[PET-OMat-S (machine-learned potential)] AlCoRhRu (P3m1, no. 156): softest optical mode frequency at q = 0 (negative if unstable) = 94.58 cm-1
[HSE06] Mn2TiO6 (P-31m, no. 162), (10-10) surface plane, slab thickness = 8.3 Å (remark: not the ground state): net magnetic moment μ = 0.67 μ_B/atom